[TPSS] tetragonal GaAl4As2P3 (I-4m2): average volume per atom = 21.7 Å3/atom
[rVV10] LaH2I (R-3m): average electron effective mass = 2.07 m_0
[PBEsol+D3(BJ)] trigonal Sn2TeSe6 (P-31m): highest zone-center phonon frequency of the computed cell = 242.6 cm^-1
[WC] L12 PtNi3 (Pm-3m): DOS within ~0.4 eV of EF = 1.550 states/eV per atom, spin polarization P close to the Fermi level = -48.86 %, largest atomic spin magnetic moment = 0.689 μ_B
[MACE-MPA-0 (machine-learned potential)] tetragonal PdNiSn4 (P4/mmm): second-order elastic constant C44 = 14.42 GPa, Hill-averaged Poisson ratio = 0.371, polycrystalline longitudinal sound velocity = 3.646 km/s, S-wave velocity of the polycrystalline material = 1.649 km/s, ΘD (elastic) = 196.2 K
[MS1] tetragonal AgScPbO4 (I-4): calculated smallest valence-to-conduction band gap at the same k-point = 0.799 eV
[PET-OMat-S+D3(BJ) (machine-learned potential)] cubic In3AlBi4 (P-43m) (remark: without LO-TO splitting): highest-frequency Γ mode without LO–TO splitting = 258 cm^-1
[r2SCAN+SOC] L12 Pt3Al: average volume per atom = 14.7 Å3/atom
[r2SCAN] monoclinic SnSi7 (Cm), under biaxial strain of +1.6% in the (001) plane (remark: without LO-TO splitting): highest-frequency Γ mode without LO–TO splitting = 493 cm^-1
[HSE06] cubic VMo (Pm-3m): bulk elastic modulus = 251 GPa
[PBEsol] Mg2SnGeP4 (I-4): second-order elastic constant C33 = 80.11 GPa, second-order elastic constant C44 = 40.09 GPa, Hill-averaged Poisson ratio = 0.310, polycrystalline longitudinal sound velocity = 5.607 km/s, S-wave velocity of the polycrystalline material = 2.942 km/s, ΘD (elastic) = 342.7 K
[PBEsol] CsAg2Cl3 (Immm) (remark: without LO-TO splitting): highest-frequency Γ mode without LO–TO splitting = 233 cm^-1
[rVV10] trigonal W2SnMoS8 (P3m1): bulk elastic modulus = 54 GPa
[r2SCAN] hexagonal Mg3Sc (P63/mmc): phonon contribution to the basal-plane electrical resistivity at 300 K = 19.77 μΩ cm, 300 K lattice-scattering resistivity along c = 20.91 μΩ cm, EPC constant λ = 0.307, 300 K electron mean free path = 6.706 nm
[rMS-RPBEl] orthorhombic GeSi2 (Imma), pressurized to 4 GPa: calculated smallest valence-to-conduction band gap at the same k-point = 1.153 eV
[LDA] hexagonal W6GeSi2 (P-62m), lattice fixed to that of Ti6GeSi2: calculated band gap = 0.00 eV